Task: estimate the BLYP result for tetragonal Sn₂Co₄CuMn in No. 123 (2:2 superlattice) (remark: doubtful: it includes the strain energy of another functional's geometry).
Answer: formation enthalpy 0.3 eV atom⁻¹

Q: What does HSE06 hybrid DFT give for tetragonal AgTlSe in No. 129?
A: The calculated E_gap is 1.0 eV.

Task: estimate the HLE17 result for monoclinic AuAgSr₄O₄F₂ in No. 12.
Answer: CBM effective mass 1.01 m₀

In experiments on GeS2 (amorphous), the optical gap is 3.2 eV (298 K, approximate).
Task: estimate the r2SCAN+D3(BJ) result for GeS2 in P42/nmc.
Answer: calculated E_gap 1.6 eV

Q: What does SCAN give for Ti3Sb in Cmcm?
A: The average DOS within approximately ±0.4 eV of the Fermi level is 1.051 states/eV per atom.

Q: What does HSE06 hybrid DFT give for cubic InGd₃O in No. 221 (remark: doubtful: it includes the strain energy of another functional's geometry)?
A: The formation enthalpy is -1.4 eV atom⁻¹.

Q: What does rSCAN give for Cr2Ga in I4/mmm?
A: The average DOS within approximately ±0.4 eV of the Fermi level is 0.737 states/eV per atom.

Q: What does DFT (PBEsol) give for cubic CoNbTaTi in No. 216?
A: The formation enthalpy is -0.1 eV atom⁻¹.

Q: What does r2SCAN+rVV10 give for rhombohedral BiCsS₂ in No. 160 (remark: doubtful: it includes the strain energy of another functional's geometry)?
A: The formation enthalpy is -1.0 eV atom⁻¹.

Task: estimate the HSE06 hybrid DFT result for orthorhombic NiTa in No. 51.
Answer: cell volume per atom 14 Å³/atom

Task: estimate the MS2 result for monoclinic TiZrGe₂O₈ in No. 13 (2:2 superlattice) (remark: doubtful: it includes the strain energy of another functional's geometry).
Answer: formation enthalpy -2.5 eV atom⁻¹

Q: What does r2SCAN meta-GGA give for hexagonal GdH₃ in No. 194?
A: The average DOS within approximately ±0.4 eV of the Fermi level is 0.024 states/eV per atom, the DOS spin polarization near EF is 68.07 % and the maximum spin magnetic moment on a single atom is 6.772 μB.

Q: What does r2SCAN meta-GGA give for AuAlSn in Pmmn (2 + 2 superlattice)?
A: The formation enthalpy is -0.2 eV atom⁻¹.

Q: What does DFT (PBEsol) give for tetragonal Cu₃NiPt₄ in No. 123?
A: The cell volume per atom is 13 Å³/atom.

Task: estimate the DFT (PBEsol) result for monoclinic MgSrBa₂Se₂S₂ in No. 10 (2:2 superlattice).
Answer: direction-averaged hole mass mh (harmonic mean) 0.473 m₀

Q: What does SCAN give for cubic ZnRhIrTi in No. 216 (remark: doubtful: the average over energy may be far from the value at the Fermi level itself, and can even change the other way)?
A: The average DOS within approximately ±0.4 eV of the Fermi level is 0.237 states/eV per atom.